Calculated properties

compound  symmetry  case  method  Seebeck coefficient without doping at 300 K, with scattering in proportion to the density of states [μV/K]
BiLa2O2  Cmcm  temperature: 300, bands: hse06  Boltzmann transport with scattering in proportion to the density of states (r2SCAN's bands fitted to HSE06's, with spin-orbit coupling)  81
ordered Sn0.75Ge0.25  Pmn21  temperature: 300, bands: hse06  Boltzmann transport with scattering in proportion to the density of states (r2SCAN's bands fitted to HSE06's, with spin-orbit coupling)  -74